Computed values

Crystal	Symmetry	Case	Method	Result
MgGeO3	C2/m	+0.75% uniaxial strain along [100]	PET-MAD-S 1.6 (machine-learned potential)	E_strain 0.275 meV atom⁻¹; tension-positive uniaxial stress 1.066 GPa
Bi₂Sn₂Ni₃	C2/m, no. 12	biaxially strained by +3% in the (001) plane	PET-OMAD-S (machine-learned potential)	E_strain 11.37 meV atom⁻¹; half-trace of the in-plane stress tensor (compression negative) 3.078 GPa
CuScSTe	Pmm2, no. 25	[001] axis strained by -3%, remaining dimensions unchanged	DFT (PBEsol)	E_strain 5.208 meV atom⁻¹; tension-positive uniaxial stress -2.660 GPa
MoTaHfSi₆	P2, no. 3	+3.6% biaxial (100) strain at constant perpendicular cell length	SevenNet-0 (machine-learned potential)	E_strain 41.64 meV atom⁻¹; half-trace of the in-plane stress tensor (compression negative) 11.49 GPa